Calculated properties

PBEsol predicts that random substitution of iridium by magnesium in iridium (space group Fm-3m) (5.8 defects per 100 lattice sites) has a density of 21.4 g/cm³ and a volume change from the perfect crystal with as many sites (uncertain by 0.5 points or more) of 0.4 %. r2SCAN+rVV10 gives the band of the rock of CH3 bonded to In and Mo (mixed with the Mo-C stretch of CH3 bonded to In and Mo; the lower in wavenumber of 2 such; one mode per cell) at the reacting site after the step InMe3 → InMe2* + Me* on pristine Mo(110) slab (1.1 nm² supercell) (remark: such values missed their lab check in r2SCAN+rVV10; the product may have lower forms) a harmonic wavenumber of 519 cm-1 and a harmonic wavenumber with D in place of H of 412 cm-1. LAK ΔSCF on r2SCAN geometries predicts that a Ga atom (neighbours O at 1.82, 1.84 and 1.90 Å; H at 1.57 Å; nearest metal In at 3.04 Å; 1.57 Å from the defect) at an O vacancy holding one H (charge +1; as H on metal; the missing O was bonded to 2 In and 2 Ga; nearest metals In at 1.9 Å, Ga at 2.0 Å, In at 2.1 Å, Ga at 2.9 Å and Ga at 3.6 Å) in amorphous ternary oxide containing indium and gallium in a mole ratio of 2 to 1 (remark: not checked against measurements; a learned potential made the glass; includes a lasting rearrangement of the glass; without the cell's charged background, about 0.2 eV higher per unit of positive charge) has a core-level Ga 2p binding-energy shift (relative to its element's mean in the defect-free film) of -0.10 eV. r²SCAN gives iridium monosilicide (space group Pnma) (MnP-type phase, cell edges b < a < c, stretched along [010] with zero transverse and shear stresses) (remark: past the first instability in r2SCAN) a transverse strain (perpendicular to the load and to [100], at 17.5% tensile strain) of -8.1 %, a transverse strain (perpendicular to the load and to [100], at 20% tensile strain) of -9.2 %, a transverse strain (perpendicular to the load and to [100], at 22.5% tensile strain) of -10.6 %, a transverse strain (perpendicular to the load and to [100], at 25% tensile strain) of -12.5 %, a transverse strain (perpendicular to the load and to [100], at 26.1% tensile strain) of -13.5 % and a transverse strain (perpendicular to the load and to [100], at 27.5% tensile strain) of -14.8 %. r²SCAN predicts that tantalum trialuminide (space group I4/mmm) (D0₂₂, equal triaxial tensile loading) has a distance between the Ta-Al neighbours that the load stretches most (at 0% mean linear strain) of 2.861 Å, a distance between the Ta-Al neighbours that the load stretches most (at 0.8% mean linear strain) of 2.884 Å, a distance between the Ta-Al neighbours that the load stretches most (at 2% mean linear strain) of 2.919 Å, a distance between the Ta-Al neighbours that the load stretches most (at 4% mean linear strain) of 2.977 Å, a distance between the Ta-Al neighbours that the load stretches most (at 6% mean linear strain) of 3.035 Å and a distance between the Ta-Al neighbours that the load stretches most (at 8% mean linear strain) of 3.093 Å. r2SCAN ΔSCF on r2SCAN+rVV10 geometries gives a C atom (in a molecule with no bond to the surface; bonded to 3 H and C; one of 3 alike) of intact adsorbed dicobalt hexacarbonyl tert-butylacetylene on hydroxyl-covered (0001) face of alpha-Al2O3 bearing 15.3 bridged OH groups per square nanometre (coverage = 0.73/nm2) (remark: its lab check passed, but had no case like this) a core-level C 1s binding energy (from the vacuum level of the adsorbate-free surface, calibrated to one measured line) of 289.48 eV. PBEsol on r2SCAN geometries gives Ge interstitial migration in hafnium monocarbide (space group Fm-3m) (remark: not checked against measurements) a migration barrier (in all three dimensions) of 3.26 eV, a solution energy at the highest saddle (against bulk Ge) of 9.61 eV, an energy of the true interstitial above the lowest form, where it takes a host atom's site of 1.38 eV and a migration barrier as a true interstitial, never resting on a host atom's site of 1.88 eV. LAK on r2SCAN geometries gives an O atom (bonded to 2 In and 2 Ga; 2.80 Å from the defect) at an O vacancy (charge +2; the missing O was bonded to 1 In and 2 Ga; nearest metals Ga at 2.1 Å, Ga at 2.2 Å, In at 2.8 Å, In at 3.4 Å and In at 3.5 Å) in amorphous In-Ga-Zn oxide (In:Ga:Zn = 3:1:1) (remark: such values missed their lab check; a learned potential made the glass) a quadrupole coupling C_Q of ¹⁷O of 2.48 MHz. PBEsol predicts that an adsorbed manganese cluster of 5 atoms on clean RuAl(110) (lowest-energy non-flat-lying structure) has a shortest Mn-Mn distance within the cluster of 2.13 Å, a shortest distance to a surface Ru atom of 2.40 Å, a net Bader charge on the cluster of 0.48 e, a net Hirshfeld spin moment on the cluster of 13.5 μB and an adhesion energy against the free cluster frozen in this shape (positive if bound) of 11.81 eV. r2SCAN+rVV10 predicts that one Cr atom on free-standing pristine monolayer 1H-MoS2, at 4% biaxial tension (at the transition state for passing through) has a distance from the sheet's mid-plane of 1.08 Å, a Bader charge of Cr of 1.05 e, a Hirshfeld moment of Cr of 2.62 μB, a net spin moment of 2 μB, a shortest Cr-S distance of 2.20 Å and a shortest Cr-Mo distance of 2.36 Å. B3LYP-D4/C-PCM predicts that the second transition state in the aqueous cleavage of the Si-O bond of SiF-O at a corner of the cube Si8O12, whose other corners bear H (a cluster model of SiO2) by HF2⁻ (3 further explicit waters, etchant at 1 mol/L, associative path; at this point: Si-F forms and H transfer) has a Si-O distance (bond to the leaving group) of 1.755 Å, a magnitude of the imaginary frequency of 156 cm-1, a Si-F distance (forming bond) of 2.203 Å and an angle between the forming bond and the bond to the leaving group of 83 degrees. HISS gives Au on Si's site in zinc-blende SiGe (space group F-43m) (an ordered alloy, net spin 1 μB at charge 0 and 0 μB at charge -1) (remark: the spin is unsure; a lower electronic state was found; such values missed their lab check) an emission width at 0 K (electron capture at charge 0) of 0.10 eV and an emission width at 0 K (hole capture at charge -1) of 0.11 eV. HSE06 on r2SCAN geometries gives an In atom (neighbours O at 2.10, 2.17, 2.20 and 2.23 Å; H at 1.75 Å; nearest metal In at 3.02 Å; 1.75 Å from the defect) at an O vacancy holding one H (charge -1; as H on metal; the missing O was bonded to 4 In; nearest metals In at 1.9 Å, In at 2.0 Å, In at 2.3 Å, In at 2.9 Å and Zn at 3.7 Å) in amorphous ternary oxide containing indium and zinc in a mole ratio of 5 to 1 (remark: such values missed their lab check, which had only other elements; a learned potential made the glass; it may ionize in a larger cell; metals trap two of the electrons, and in HSE06 such forms are almost never as stable as charge +1) a quadrupole coupling C_Q of ¹¹⁵In of -425 MHz and a field-gradient asymmetry η of 0.31. r2SCAN-D4//ωB97X-D3(BJ) predicts that the gas-phase protolysis Ru(C2H5)Cp(CO)2 + H2O2 → Ru(OOH)Cp(CO)2 + C2H6 (remark: the same calculation in ωB97M-V missed its lab check on activation energies) has a transition-state enthalpy at 298 K (relative to the separated reactants, singlet path, step 1 of 2) of 139.3 kJ/mol. ωB97M-V//ωB97X-D3(BJ) gives the reaction of RhCl3 with HBr to form RhBrCl2 and HCl in the gas phase (remark: this method missed its lab check on transition metals' reaction enthalpies; a ground state's spin is unsure) a reaction enthalpy at 298 K of -24.0 kJ/mol, a Gibbs energy of reaction at 100 °C and 1 bar of -26.3 kJ/mol, a Gibbs energy of reaction at 200 °C and 1 bar of -26.9 kJ/mol, a Gibbs energy of reaction at 300 °C and 1 bar of -27.4 kJ/mol and a Gibbs energy of reaction at 400 °C and 1 bar of -27.9 kJ/mol. RPBE on rescaled rev-vdW-DF2 geometries gives interstitial O beneath the mixed Si/Ti-terminated (131) surface of C54 TiSi2 (axes a < b < c, the most weakly bound atom of an adsorbed layer of 5.4 O atoms/nm² (4 per cell), with the others left on the surface, most stable site up to 2.15 Å deep) (remark: the same calculation in rev-vdW-DF2 missed its lab check on pure metals; metastable, as a structure with another adatom moved lies lower) an energy relative to O on the surface of 1.89 eV. PBEsol on r2SCAN geometries gives Nb migration by the vacancy mechanism in MoP (space group P-6m2) (on Mo's site, paired with a vacancy of Mo) (remark: the same calculation in r2SCAN missed its lab check; a structure wasn't relaxed in its final electronic state) an activation energy of diffusion at a fixed vacancy concentration of 4.19 eV. r2SCAN+rVV10//rev-vdW-DF2 gives WO2Cl2* dissociation to WOCl2* + O* on the (112) face of Si-terminated tetragonal WSi2 carrying 4.0 N(CH3)2 per nm² (1.24 nm² surface supercell) (remark: the same calculation in rev-vdW-DF2 missed its lab check on clean surfaces' barriers; the surface itself rearranges; the layer rearranges into a higher form than its reference, and a lower one may exist; any barrier to entering the layer is left out) an energy of the transition state relative to the gas-phase reactant of -0.92 eV. r2SCAN+rVV10 predicts that the reaction Ga-O + H2S → Ga-SH + H-O of one molecule with one Ga-O bond in non-crystalline Ga2O3 (post-reaction structure for a 1.85 Å scissile bond chosen as representative, where the attacked gallium had 5 O ligands and the leaving oxygen bound 2 Ga at 126° to the bond) (remark: a learned potential made the glass; other bonds change too; the attacked bond doesn't fully break) has a distance from the attacked Ga to the leaving O of 1.95 Å, a distance from the attacked Ga to the molecule's S of 2.54 Å, a distance from the molecule's S to the transferred H of 3.54 Å and a distance from the leaving O to the transferred H of 1.03 Å. TASK on r2SCAN geometries predicts that Zn2SnO4 (P4122) with In on 6.25% of the Zn sites (1.5×10²¹ cm⁻³) (periodic array of neutral dopants, site beside 6 O, at the undoped r2SCAN lattice, site symmetry 2, no spin-orbit coupling) (remark: the same calculation in HSE06 missed its lab check; another form is close in energy, and other methods may prefer it) has a computed change in the band gap on doping (between the host-like band edges) of -0.101 eV. RPBE + harmonic transition-state theory on rescaled rev-vdW-DF2 geometries and vibrations gives diffusion of subsurface F toward the Cu(100) surface (the most weakly bound atom of an adsorbed layer of 5.1 F atoms/nm² (3 per cell), with the others left on the surface, from its most stable site 2.15 to 4.3 Å deep to that on the surface) (remark: not checked against measurements; metastable, as a structure with another adatom moved lies lower; a lower route may have been missed; a lower minimum on the inner side makes the barrier from there higher; the saddle leads to a state with another adatom moved) a log10 of the rate constant in s⁻¹ (200 °C) of 10.2, a log10 of the rate constant in s⁻¹ (300 °C) of 10.6 and a log10 of the rate constant in s⁻¹ (400 °C) of 10.9. HSE06-D3(BJ)//r2SCAN+rVV10 gives the reaction In(OH)* + 2 F* → In vacancy + InF2(OH)(g) at a top In atom (originally bonded to 6 F) on (01-12) InF3 (surface unit cell of 1.17 nm²) (remark: not checked against measurements) a desorption energy of the etch product of 5.01 eV. HSE06 gives Si on Ga's site next to interstitial H in zinc-blende GaP (space group F-43m) (charge +1, spin 1/2, about C3v symmetry, nucleus: Ga with 4 P at 2.35 to 2.36 Å, 5.68 Å from the atom with the most spin, mean of 3 alike) (remark: this charge is never the stable one) a net spin on the atom (in its Voronoi cell) of 0.007 electrons, a net s spin on the atom (in its PAW sphere) of 0.002 electrons and a net p spin on the atom (in its PAW sphere) of 0.005 electrons. r2SCAN+rVV10 predicts that the etch step (*O)SiF3 + H2O(g) + H2O(g) → *OH + H2O(g) + SiF3(OH)(g) (H2O breaking the last Si-O back bond, with a second H2O as the proton's relay; once the site has reacted with 2 HF) on α-cristobalite SiO2(101) surface with 4.9 single silanols/nm² (1.63 nm² supercell) has a highest occupied level of the slab (before the step, relative to vacuum) of -8.26 eV, a lowest unoccupied level of the slab (before the step, relative to vacuum) of -1.62 eV, a highest occupied level of the slab (after the step, with any gaseous product gone, relative to vacuum) of -8.16 eV and a lowest unoccupied level of the slab (after the step, with any gaseous product gone, relative to vacuum) of -1.52 eV. LAK on r2SCAN geometries predicts that a Zn atom (bonded to 5 O at 1.95 to 2.26 Å) in amorphous ternary oxide containing gallium and zinc in a mole ratio of 1 to 2 (undefected host, quenched structure no. 4) (remark: such values missed their lab check; a learned potential made the glass) has a quadrupole coupling C_Q of ⁶⁷Zn of 22.4 MHz. r²SCAN gives interstitial oxygen near the interface between amorphous Al2O3 and the underlying amorphous InGaZnO4 (4.1 Å into the amorphous InGaZnO4 from interface 2, bonded to 1 Ga + 1 O + 1 Zn at charge 0, bonded to 1 Al + 2 In + 1 Zn at charge -2) (remark: one site in one model; includes a wider rearrangement of the stack; not converged with the cell's size; its depth differs with its charge; the same calculation in HSE06 missed its lab check) an effective correlation energy U (charge -1) of -0.35 eV. PBEsol predicts that the Mn impurity on the (110) surface of tungsten (space group Im-3m) (unreconstructed vicinal (5 4 -1) surface, steps along [1-11], terrace width 11.6 Å, one Mn per 8.2 Å of step length, relative to Mn substituting for a surface-layer W atom at the terrace center) (remark: not checked against measurements) has a site energy (in place of a step-edge W atom) of -0.30 eV, a site energy (in place of a top-layer W atom at the step's foot) of 0.42 eV, a site energy (attached to the step as an adatom, with the extra W atom at the bulk's energy) of -0.16 eV and a site energy (as an adatom on the terrace, with the extra W atom at the bulk's energy) of 0.54 eV. PBEsol on HSE06 geometries gives a Be substitutional on Si paired with a vanadium substitutional on Si in 4H-silicon carbide (space group P63mc) (4H polytype, charge -2, spin 1/2, on the hexagonal site of Si and the quasi-cubic site of Si, about Cs symmetry, nucleus: V with 4 C at 1.85 to 2.09 Å, part of the defect and with the most spin) (remark: transition-metal guests' couplings missed their lab check; the orbital term is left out, and may be large) an isotropic ⁵¹V hyperfine coupling a of -71.3 MHz and an axial ⁵¹V hyperfine coupling b (A∥ = a + 2b) of -80.8 MHz. rev-vdW-DF2 gives the band of the umbrella of CH3 bonded to C (mixed with the bend of CH bonded to two C and Ru; C-C stretch of CH bonded to two C and Ru; one mode per cell) at the reacting site after the step O-H* + Ru(EtCp)(dmpd) → O-Ru(EtCp)* + Hdmpd (dmpd = 2,4-dimethylpentadienyl) on HfO2(-111) (monoclinic, hydroxylated, terminal OH 2.3/nm², bridging OH 2.3/nm²) (1.3 nm² supercell) (remark: such values missed their lab check in r2SCAN+rVV10; the product may have lower forms) a harmonic wavenumber of 1353 cm-1. LAK on r2SCAN geometries gives an O atom (bonded to 2 In and 2 Zn; 3.12 Å from the defect) at an O vacancy (charge 0; the missing O was bonded to 3 In and 1 Zn; nearest metals In at 1.7 Å, Zn at 1.9 Å, In at 2.5 Å, In at 2.6 Å and In at 3.2 Å) in amorphous In-Ga-Zn oxide (In:Ga:Zn = 2:1:3) (remark: such values missed their lab check; a learned potential made the glass; includes a lasting rearrangement of the glass) a quadrupole coupling C_Q of ¹⁷O of -1.10 MHz. r²SCAN predicts that ruthenium metal (space group Fm-3m) (fully relaxed (110)[1-10] shear deformation) (remark: past the first instability in r2SCAN) has a distance between the Ru-Ru neighbours that the load stretches most (at 14% shear strain) of 2.782 Å, a distance between the Ru-Ru neighbours that the load stretches most (at 17.5% shear strain) of 2.813 Å, a distance between the Ru-Ru neighbours that the load stretches most (at 21% shear strain) of 2.845 Å, a distance between the Ru-Ru neighbours that the load stretches most (at 24.5% shear strain) of 2.880 Å, a distance between the Ru-Ru neighbours that the load stretches most (at 26.4% shear strain) of 2.900 Å and a distance between the Ru-Ru neighbours that the load stretches most (at 28% shear strain) of 2.918 Å. RPBE//r2SCAN+rVV10 predicts that the ligand transfer O* + COCl2 → O-COCl* + Cl*, which hands Cl to a top Sn atom (originally bonded to 5 O) on pristine rutile SnO2(110) (surface unit cell of 1.29 nm²) (remark: not checked against measurements; sensitive to the slab's thickness) has an activation barrier (from the start of the path) of 0.39 eV, a transition-state energy (relative to the separated reactants) of 0.40 eV and a reverse barrier of 1.80 eV.